Calculated properties

Within ωB97M-V//ωB97X-D3(BJ), the gas-phase dissociation Zr(NH2)3(NMe2)⁻ → Zr(NH2)3⁻ + NMe2 (remark: not checked against measurements; more diffuse functions might bind the anion more; the ion is at best metastable) is found to have a ΔE_diss(0 K) of 3.05 eV.

Within rev-vdW-DF2, H₂O(ads) on NiAl(110) with Al/Ni termination (remark: this method missed its lab check on binding energies) is found to have an adsorption free energy in the harmonic approximation at 200 °C and 10 Pa of 0.53 eV, an adsorption free energy in the harmonic approximation at 300 °C and 10 Pa of 0.74 eV and an adsorption free energy in the harmonic approximation at 400 °C and 10 Pa of 0.95 eV.

Within LAK on r²SCAN geometries, an O atom (bonded to 2 In, 1 Ga and 1 Zn; to 2 In and 1 Ga without the defect; 3.99 Å from the defect) at interstitial H (charge +1; as a hydroxyl; nearest metals Zn at 2.4 Å, In at 2.5 Å, In at 2.7 Å, In at 2.7 Å and Zn at 3.6 Å) in low-density a-InGaZnO₄ (ρ = 5.24 g/cm³) (remark: such values missed their lab check; a learned potential made the glass) is found to have a nuclear quadrupole coupling constant C_Q of ¹⁷O of -3.04 MHz.

Within a mean-field microkinetic model on RPBE//rev-vdW-DF2 (worse than guessing on published processes), thermal ALD of CoAl on Al/Co-terminated CoAl(110) from CoCp2, then Al(CH3CH(CH2)CH3)3 (doses: 10 Pa for 2 s then 100 Pa for 10 s, with 5 s purges) (remark: this model missed its lab check; the model has no sink for the precursor's carbon, so any that stays limits growth; no growth of CoAl, with solid C favoured; that may be false, as this functional puts deposition too far uphill) is found to have a net growth per cycle (GPC) of Al at 200 °C of 0.00 atoms/nm², a net growth per cycle (GPC) of Co at 200 °C of 0.00 atoms/nm², a net growth per cycle (GPC) of Al at 300 °C of 0.00 atoms/nm² and a net growth per cycle (GPC) of Co at 300 °C of 0.00 atoms/nm².